Calculated properties

According to r2SCAN+rVV10, polar Pca2₁ Hf0.5Zr0.5O2 with cation-site Al and anion-site Cl fractions of 6.25% and 3.12% respectively (zero stress, single Hf15Zr15Al2O62Cl2 SQS, homogeneous polarization switching via the tetragonal phase) (remark: not checked against measurements; the tetragonal structure is distorted; the reversed state isn't stable) has a barrier toward the tetragonal phase of 30.6 meV per formula unit.